Calculated properties

formula & space group & method & formation energy [eV per atom] \\
\hline
Sr$_{2}$La$_{2}$TaNbV$_{2}$O$_{12}$ & Pc & r2SCAN+U & -3.29 \\
RbBiF$_{4}$ & Pnma & r2SCAN & -2.77 \\
hP6-WB$_{2}$ & - & r2SCAN & -0.37 \\
Zn3MoN4 & Pmn21 & r2SCAN & -0.36 \\
MgMn$_{3}$N & Pm$\bar{3}$m & r2SCAN & -0.28 \\
GeSi$_{7}$ & P$\bar{4}$3m & r2SCAN & 0.00 \\
Na$_{5}$Ca$_{2}$N & R$\bar{3}$m & r2SCAN & -0.33 \\
Ca$_{2}$AuP & P2$_{1}$/m & HSE06 & -0.99 \\